Computed values

crystal  space group  system  functional  result
VTaN₂(112̄0) surface  P6̄m2, hexagonal  8.5 Å thick film  r2SCAN meta-GGA  density of states N(E) averaged over approximately EF ± 0.2 eV 0.154 states/eV per atom; spin polarization around the Fermi energy 19.35 %; largest local magnetic moment (spin contribution) 1.387 Bohr magnetons
Ta₂O₅  -  (010) surface slab, ≈13 Å thick, O → Se substitution at the outermost O sites  DFT (PBEsol)  density of states N(E) averaged over approximately EF ± 0.2 eV 0.408 states/eV per atom
fcc Cd  -  -  DFT (PBE)  density of states N(E) averaged over approximately EF ± 0.2 eV 0.349 states/eV per atom; mean carrier speed at the Fermi energy 14.96 10⁵ m/s
NiMnTe₂(101̄0) surface  P3̄m1, trigonal  6.9 Å thick film  DFT (PBEsol)  density of states N(E) averaged over approximately EF ± 0.2 eV 0.604 states/eV per atom; spin polarization around the Fermi energy 4.59 %; largest local magnetic moment (spin contribution) 3.419 Bohr magnetons
TaTe2  P63/mmc  sheet, 4 layers  PBE+D3(BJ)  density of states N(E) averaged over approximately EF ± 0.2 eV 0.654 states/eV per atom
PtTiSi₂(100) surface  Pmn2₁, orthorhombic  7.1 Å thick film  DFT (PBE)  density of states N(E) averaged over approximately EF ± 0.2 eV 0.608 states/eV per atom
SnTiSe₄  P2/m, monoclinic  two-dimensional (2D) nanosheet, thickness 1 layer  DFT-LDA  density of states N(E) averaged over approximately EF ± 0.2 eV 0.220 states/eV per atom
rock-salt InP(110) surface  Fm3̄m, cubic  7.8 Å thick film  DFT (PBEsol)  density of states N(E) averaged over approximately EF ± 0.2 eV 0.359 states/eV per atom